Crystal	Symmetry	System	Method	Remark	Result
wurtzite GaN co-doped with Be (4.17% of cation sites) and Si (4.17% of cation sites)	-	σ = 0, single SQS configuration, Ga44Be2Si2N48	r2SCAN+rVV10	not checked against measurements	static permittivity perpendicular to c (at fixed strain) 9.59; static permittivity along c (at fixed strain) 10.60
transition state of the gas-phase addition MoO2(acac)2 + BH3 → MoH(O)(BH2O)(acac)2	-	singlet path, step 1 of 2; acac: acetylacetonate	ωB97X-D3(BJ)	-	B-H distance (bond that the reaction breaks) 1.22 Å; B-H Mayer bond order (bond that the reaction breaks) 0.86; Mo-H distance (bond that the reaction forms) 2.56 Å; Mo-H Mayer bond order (bond that the reaction forms) 0.14; B-O distance (bond that the reaction forms) 1.62 Å; B-O Mayer bond order (bond that the reaction forms) 0.55
HfO2	Pca21	Ti on Hf's site next to Zr on Hf's site, charge +1, spin 1/2, about C1 symmetry, nucleus: Hf with 7 O at 2.02 to 2.22 Å, 3.16 Å from the atom with the most spin	r2SCAN on HSE06 geometries	a lower, rearranged state exists; the electron may be partly the host's own	net spin on the atom (in its Voronoi cell) -0.004 electrons
a-InGaZnO (In:Ga:Zn = 5:1:3)	-	mean spectrum of 48 random O atoms, pristine structure, 1 eV smearing, energy scale set by matching the ZnO peak to experiment	LAK with a full core hole on r2SCAN geometries	not checked against measurements; a learned potential made the glass	peak cross-section of the O K-edge absorption (1st of 2 peaks) 0.88 Mb; peak cross-section of the O K-edge absorption (2nd of 2 peaks) 0.72 Mb